Calculated properties

Within MACE-MPA-0 (machine-learned potential), LiAg3O2 (space group Amm2) (remark: doubtful: the cell and its end members may not have kept one structure) is found to have an alloy formation enthalpy from the P42/mnm parent compounds Li2O and Ag2O of -49.25 meV atom⁻¹.
LiAgO (space group Cmmm) was studied in r2SCAN+D3(BJ)-ATM (remark: doubtful: the cell and its end members may not have kept one structure), where its alloy formation enthalpy from the P42/mnm parent compounds Li2O and Ag2O equals -28.09 meV atom⁻¹.